r2SCAN molecular dynamics run on Cl-modified Mo(100) (1.3 Cl nm⁻² added to the bare surface), recoil ejection of Cl from the surface, outermost Cl atom with 2 Cl-Mo bonds to the surface, 4.892 eV recoil along the outward surface normal, 0.79 nm² cell, 0 K, single trajectory (remark: the fragment may still share charge with the slab where its flight was stopped) finished: kinetic energy of the Cl along the normal (at 10.19 fs) = 4.20 eV, kinetic energy of the Cl along the normal (at 22.19 fs) = 3.11 eV, kinetic energy of the Cl along the normal (at 36.3 fs) = 2.20 eV, kinetic energy of the Cl along the normal (at 50.09 fs) = 1.65 eV, kinetic energy of the Cl along the normal (at 69.33 fs) = 1.23 eV
r2SCAN molecular dynamics run on clean Ge(100)-p(2×2) buckled-dimer surface after addition of 6.3 HCl per nm², recoil ejection of Cl from the surface, outermost Cl coordinated to 1 Ge of the surface, one run after a 4.796 eV kick straight out along the normal, lateral cell area 1.28 nm², 0 K finished: kinetic energy of the Cl along the normal (at 10.31 fs) = 3.96 eV, kinetic energy of the Cl along the normal (at 22.77 fs) = 2.71 eV, kinetic energy of the Cl along the normal (at 38.17 fs) = 1.70 eV, kinetic energy of the Cl along the normal (at 55.77 fs) = 1.09 eV, kinetic energy of the Cl along the normal (at 77.77 fs) = 0.71 eV, kinetic energy of the Cl along the normal (at 106.37 fs) = 0.49 eV